DFT results

second reaction intermediate in the oxidation of the Ga–P bond of a Ga(OH)2(H2O)-PH2 cluster (model of GaP) by H2O2 in water, 1 further explicit water, etchant at 1 mol/L, multistep oxidation; at this point: with the bond whole and a new group other than water on the metal by ωB97M-V/SMD//B3LYP-D4 => WBI of the Ga–P bond to the leaving group 0.45, intrinsic atomic orbital (IAO) charge on the Ga center 1.21 e, intrinsic atomic orbital (IAO) charge of the departing phosphorus 0.23 e